Calculated properties

PBEsol on r²SCAN+rVV10 geometries run on free-standing (100) slab of tetragonal (P42/nmc) Hf₀.₅Zr₀.₅O₂ with 8 cation layers, orientation given in the axes of a 3.6 × 3.6 × 5.2 Å cell, Hf planes alternating with Zr planes, 1 HF per surface, in-plane cell area 37 Å² (remark: not checked against measurements; it may have no barrier to the lower form; sensitive to the arrangement of H; only metastable) finished: absolute vacuum-level difference between the two surfaces = 0.00 eV
LDA on r²SCAN+rVV10 geometries run on unsupported 8-cation-layer HfO₂ (1̄01) slab cleaved from the monoclinic P21/c phase, NH₃ adsorbed on both faces, 3 per 35 Å² on each (remark: not checked against measurements; some molecules are loosely bound and turn easily; sensitive to the arrangement of H) finished: absolute vacuum-level difference between the two surfaces = 0.01 eV
LDA on r²SCAN+rVV10 geometries run on free-standing rutile (P42/mnm) GeO₂(101) slab with 6 cation layers, 2×1 slab, coverage of 6 H₂O per 46 Å² on each face (remark: not checked against measurements; some molecules are loosely bound and turn easily; sensitive to the arrangement of H) finished: absolute vacuum-level difference between the two surfaces = 0.00 eV
LDA on r²SCAN+rVV10 geometries run on free-standing (110) film of 10 cation layers cut from zinc blende (F-43m) GaN, 3 H₂O adsorbed per side per 57 Å², (2×2) surface unit cell, indices of the 4.5 × 4.5 × 4.5 Å bulk cell (remark: not checked against measurements; sensitive to the arrangement of H) finished: absolute vacuum-level difference between the two surfaces = 0.00 eV
PBEsol on r²SCAN+rVV10 geometries run on free-standing θ-Al₂O₃(001) slab (C2/m) with 4 cation layers, pristine surface, indexed using lattice parameters 11.8, 2.9 and 5.6 Å (remark: not checked against measurements; it may have no barrier to the lower form; only metastable) finished: absolute vacuum-level difference between the two surfaces = 2.22 eV
HSE06 on r²SCAN+rVV10 geometries run on free-standing (112) slab of tetragonal (P42/nmc) ZrO₂ with 8 cation layers, pristine surface, indexed using lattice parameters 3.6, 3.6 and 5.2 Å (remark: not checked against measurements; it may have no barrier to the lower form; only metastable) finished: absolute vacuum-level difference between the two surfaces = 0.01 eV